First-principles data

Within r²SCAN+rVV10, I4/m Ti5Se4(100) on P63mc AlN(11-20) is found to have a shortest interfacial contact distance of 2.04 Å and an interfacial dipole of -0.282 eV.

Within r²SCAN+rVV10, PtSe2(0001) grown on BaO2(001) is found to have a shortest interfacial contact distance of 2.97 Å and an interfacial dipole of 0.405 eV.